Calculated properties

We ran r²SCAN+rVV10 on SeTe$_2$ (C2) and found that its density is 5.90 g/cc, its energy above the convex hull of competing phases is -9 meV per atom and its cohesive energy (E$_{coh}$) is 2.59 eV atom⁻¹. When Ca$_5$O$_6$Sr (C2/m) is calculated with PBE0, the magnetization M is 0.00 Bohr magnetons per atom. We ran r²SCAN+rVV10 on the (114) surface plane of tetragonal copper mercury tin telluride Cu2HgSnTe4 (I-4, #82) and found that its surface energy per unit area is 0.48 J m-2. We ran r²SCAN+rVV10 on the (100) surface of AuGe$_2$Hf$_4$Ir$_9$Sb$_8$Zr$_6$ (Cm) (remark: may be polar) and found that its surface energy per unit area is 1.98 J m-2. When Be$_4$HgTe$_5$ (I$\bar{4}$m2) (temperature: 300) is calculated with r²SCAN+rVV10, the r2SCAN Boltzmann-transport lattice thermal conductivity κ$_l$ along the best-conducting direction at room temperature is 5.71 W/(m·K), the Tr(κ$_L$)/3 of the isotopically pure material at room temperature (BTE, r2SCAN functional) is 4.56 W/(m·K), the 4ph scattering rate Γ$_{4ph}$ normalised by the total rate for heat-carrying modes at room temperature (BTE with r2SCAN force constants) is 14.2 %, the κ-weighted median phonon MFP (r2SCAN, BTE, 300 K) is 23.3 nm, the lattice thermal conductivity κ$_a$ at room temperature from r2SCAN BTE calculations is 5.71 W/(m·K) and the b-axis κ$_l$ at room temperature obtained by solving the BTE with the r²SCAN functional is 5.71 W/(m·K). When AgGa3As2S2 (Pmc21) (bands: hse06, direction: fastest, kelvin: 300, field: 100, length: 50) is calculated with ensemble Monte Carlo (on r²SCAN's valleys corrected by HSE06), the mean electron velocity over the first 50 nm of travel (E = 100 kV/cm) is 4.00 10⁷ cm/s and the μ$_e$ along the field (Monte Carlo) is 2100 cm2/V·s. We ran DFT (r2SCAN) on delafossite CuGaO2 (R-3m) (temperature: 300) and found that its lattice thermal conductivity along the c axis at room temperature (BTE, r2SCAN) is 42.72 W/(m·K). We ran an independent-particle absorption spectrum (r²SCAN+U) on AlCuLa$_2$O$_6$ (R$\bar{3}$) and found that its theoretical maximum solar cell efficiency for a film 100 nm thick is 24.7 %. We ran DFT (r2SCAN) on B$_3$FeV (Cmcm) and found that its density is 5.90 g/cc, its cohesive energy (E$_{coh}$) is 6.16 eV atom⁻¹ and its density of states at the Fermi energy is 0.363 per eV per atom. When gahnite (Al$_2$O$_4$Zn) is calculated with DFT (r2SCAN), the formation energy from the elements is -2.91 eV atom⁻¹. As measured, it has a formation enthalpy of -2067 kJ/mol, or -3.06 eV/atom (cubic). We ran Boltzmann equation in r²SCAN on Ac$_2$S$_3$ (R$\bar{3}$c) (temperature: 300) and found that its average κ$_L$ (r2SCAN, 300 K) is 3.41 W/(m·K), its lattice thermal conductivity along the least conductive direction at room temperature (BTE, r2SCAN) is 3.13 W/(m·K), its max-to-min anisotropy ratio of the phonon thermal conductivity at room temperature from r²SCAN BTE calculations is 1.14, its r2SCAN BTE mode-averaged phonon linewidth normalized by frequency at room temperature is 2.16 % and its ratio of coherence conductivity κ$_c$ to total lattice thermal conductivity κ$_L$ at room temperature (BTE with the r2SCAN functional) is 3.38 %. When MgN$_2$Sn (R$\bar{3}$m) (carriers: electrons) is calculated with PBEsol, with HSE06's band energies, the mobility of electrons along the most favourable axis, calculated with full matrix elements is 1200 cm2/V·s, the basal-plane electron mobility (tetragonal, trigonal or hexagonal crystal) is 1200 cm2/V·s, the mobility of electrons parallel to the crystallographic c axis is 960 cm2/V·s, the product of the electron mobility and the 3/2 power of the relative DOS effective mass is 99 cm2/V·s, the electron momentum scattering time is 130 fs and the magnitude of the Seebeck coefficient at an electron concentration of 10¹⁸ cm⁻³ in that model is 240 μV/K. We ran DFT (PBEsol) on MnCo3 (P4/mmm) and found that its phonon-limited electrical resistivity at room temperature in the lowest-resistivity direction is 8.31 μΩ cm, its mean spin polarization of the phonon-limited electrical conductivity is 79 %, its abs(mean current spin polarization), e–ph scattering only is 79 % and its phonon-limited current spin polarization P, maximized over direction is 79 %. When AsTe$_2$ (C2) is calculated with r²SCAN+rVV10, the magnetization M is 0.00 Bohr magnetons per atom. When AsNaSn (R3m) is calculated with HSE06+D3, the magnetization M is 0.00 Bohr magnetons per atom. When Cu$_2$In$_2$S$_5$Sn (P1) is calculated with r²SCAN+rVV10, the B$_0$ is 56 GPa.